When an O atom (bonded to 1 Ga and 2 Zn; 3.31 Å from the defect) at an O vacancy (charge +2; the missing O was bonded to 1 In and 2 Zn; nearest metals Zn at 2.2 Å, In at 2.4 Å, Zn at 3.0 Å, Ga at 3.1 Å and Ga at 3.2 Å) in underdense amorphous InGaZnO₄ of density 5.24 g/cm³ is calculated with r²SCAN (remark: not checked against measurements; a learned potential made the glass; without the cell's charged background, about 0.2 eV higher per unit of positive charge; with the core hole its sign may differ), the initial-state O 1s core-level binding energy shift relative to the O average in the defect-free film is 0.80 eV and the O 1s binding energy shift without final-state effects, relative to the same atom in the absence of the defect is 0.75 eV.